Simulation summary

Formula, Functional, Remark, Result
Cr on Mo's site beside O on S's site in free-standing monolayer 2H-MoS2, rev-vdW-DF2, "its spin or shape changed in this method; a lower bound, as the guest's own compounds aren't counted; not checked against measurements", "formation energy E_f (q = 0, Mo-rich, μ_Cr from bcc Cr, μ_O from O2 gas) -1.87 eV; formation energy E_f (q = 0, S-rich, μ_Cr from bcc Cr, μ_O from O2 gas) -3.20 eV"
Sb substitutional at the S site of freestanding single-layer 2H-WS2, rev-vdW-DF2, not checked against measurements, E_form of the neutral defect relative to elemental solid Sb and α-S 2.75 eV
Ti on W's site in free-standing monolayer 2H-WSe2, rev-vdW-DF2, not checked against measurements, neutral-state formation energy with hcp titanium and body-centred cubic tungsten as the reference phases -0.66 eV